r²SCAN predicts that an In atom (bonded to 5 O and 1 H; to 6 O without the defect; 1.99 Å from the defect) at an O vacancy holding one H (charge -1; as H on metal; the missing O was bonded to 3 In and 1 Ga; nearest metals Ga at 2.0 Å, In at 2.2 Å, In at 2.3 Å, In at 2.7 Å and In at 3.0 Å) in a-InGaZnO₄ (low density, 5.53 g/cc) (remark: such values missed their lab check, which had only other elements; a learned potential made the glass; metals trap two of the electrons, and in HSE06 such forms are almost never as stable as charge +1) has a QCC C_Q for In-115 of 104 MHz and an electric-field-gradient (EFG) asymmetry η of 0.47.
HSE06 on r2SCAN geometries gives an In atom (with a share of the trapped electrons; neighbours O at 2.17, 2.18, 2.21 and 2.52 Å; nearest metal Zn at 2.73 Å; 3.26 Å from the defect) at interstitial H (charge -1; as a hydroxyl; nearest metals Zn at 2.3 Å, In at 2.6 Å, In at 2.8 Å, Zn at 2.9 Å and In at 2.9 Å) in amorphous InGaZnO_x (In/Ga/Zn molar ratio 5/1/6) (remark: such values missed their lab check, which had only other elements; a learned potential made the glass; it may ionize in a larger cell; metals trap two of the electrons, and in HSE06 such forms are almost never as stable as charge +1) a QCC C_Q for In-115 of -341 MHz and an electric-field-gradient (EFG) asymmetry η of 0.18.
r²SCAN predicts that an In atom (bonded to 4 O and 1 H; to 5 O without the defect; 2.10 Å from the defect) at an O vacancy holding one H (charge +1; as H on metal; the missing O was bonded to 3 In; nearest metals In at 2.1 Å, In at 2.2 Å, In at 2.9 Å, In at 3.5 Å and Zn at 3.6 Å) in amorphous ternary oxide containing indium and zinc in a mole ratio of 1 to 5 (remark: such values missed their lab check, which had only other elements; a learned potential made the glass) has a QCC C_Q for In-115 of -418 MHz and an electric-field-gradient (EFG) asymmetry η of 0.78.
LAK on r2SCAN geometries predicts that an In atom (bonded to 6 O; 3.70 Å from the defect) at an O vacancy holding two H (charge +2; as one H on metal and a hydroxyl; the missing O was bonded to 1 In, 1 Ga and 2 Zn; nearest metals In at 1.8 Å, Zn at 2.0 Å, Zn at 2.2 Å, Ga at 2.4 Å and Zn at 3.6 Å) in amorphous In-Ga-Zn oxide (In:Ga:Zn = 2:1:1) (remark: such values missed their lab check, which had only other elements; a learned potential made the glass) has a QCC C_Q for In-115 of -348 MHz.
HSE06 on r2SCAN geometries gives an In atom (neighbours O at 2.11, 2.13, 2.16, 2.17 and 2.30 Å; H at 1.89 Å; nearest metal In at 3.16 Å; 1.89 Å from the defect) at interstitial H (charge -1; as H on metal; nearest metals In at 1.9 Å, In at 2.0 Å, In at 2.9 Å, In at 3.1 Å and In at 3.1 Å) in amorphous In2O3 (remark: such values missed their lab check, which had only other elements; a learned potential made the glass; usually not the lowest form at this charge) a QCC C_Q for In-115 of -113 MHz and an electric-field-gradient (EFG) asymmetry η of 0.66.
r²SCAN predicts that an In atom (bonded to 5 O and 1 H; to 5 O without the defect; 1.86 Å from the defect) at interstitial H (charge -1; as H on metal; nearest metals Ga at 1.8 Å, In at 1.9 Å, Ga at 2.8 Å, In at 3.1 Å and In at 3.3 Å) in amorphous InGaZnO_x (In/Ga/Zn molar ratio 2/2/1) (remark: such values missed their lab check, which had only other elements; a learned potential made the glass; usually not the lowest form at this charge) has a QCC C_Q for In-115 of -230 MHz and an electric-field-gradient (EFG) asymmetry η of 0.58.
r²SCAN gives an In atom (bonded to 5 O; 3.86 Å from the defect) at an O vacancy holding one H (charge -1; as H on metal; the missing O was bonded to 1 Ga and 2 Zn; nearest metals Zn at 2.0 Å, Zn at 2.0 Å, Ga at 2.1 Å, In at 2.6 Å and Ga at 3.3 Å) in amorphous InGaZnO_x (In/Ga/Zn molar ratio 5/1/3) (remark: such values missed their lab check, which had only other elements; a learned potential made the glass; metals trap two of the electrons, and in HSE06 such forms are almost never as stable as charge +1) a QCC C_Q for In-115 of -157 MHz and an electric-field-gradient (EFG) asymmetry η of 0.47.
r²SCAN predicts that an In atom (bonded to 5 O and 1 H; to 6 O without the defect; 1.88 Å from the defect) at an O vacancy holding two H (charge +2; as one H on metal and a hydroxyl; the missing O was bonded to 1 In and 3 Zn; nearest metals Zn at 1.7 Å, Zn at 2.2 Å, Zn at 2.2 Å, In at 2.5 Å and Zn at 3.0 Å) in amorphous InGaZnO_x (In/Ga/Zn molar ratio 2/1/3) (remark: such values missed their lab check, which had only other elements; a learned potential made the glass) has a QCC C_Q for In-115 of -75 MHz and an electric-field-gradient (EFG) asymmetry η of 0.83.
HSE06 on r2SCAN geometries gives an In atom (bonded to 5 O; 3.83 Å from the defect) at an O vacancy holding two H (charge 0; as two H on metals; the missing O was bonded to 1 In and 2 Ga; nearest metals Ga at 1.9 Å, Ga at 2.0 Å, In at 2.3 Å, In at 3.2 Å and Ga at 3.2 Å) in amorphous ternary oxide containing indium and gallium in a mole ratio of 3 to 1 (remark: such values missed their lab check, which had only other elements; a learned potential made the glass) a QCC C_Q for In-115 of 261 MHz.
LAK on r2SCAN geometries gives an In atom (bonded to 4 O and 1 H; to 5 O without the defect; 2.23 Å from the defect) at an O vacancy holding two H (charge +2; as one H on metal and a hydroxyl; the missing O was bonded to 2 In, 1 Ga and 1 Zn; nearest metals In at 2.1 Å, Zn at 2.2 Å, In at 2.2 Å, Ga at 2.4 Å and Ga at 3.7 Å) in amorphous In-Ga-Zn oxide (In:Ga:Zn = 10:1:1) (remark: such values missed their lab check, which had only other elements; a learned potential made the glass) a QCC C_Q for In-115 of 265 MHz.
LAK on r2SCAN geometries predicts that an In atom (bonded to 6 O at 2.04 to 2.38 Å) in amorphous InGaZnO_x (In/Ga/Zn molar ratio 1/1/2) (non-defective cell, melt-quench realization 1) (remark: such values missed their lab check, which had only other elements; a learned potential made the glass; the sign means little, as η is near 1) has a QCC C_Q for In-115 of -227 MHz.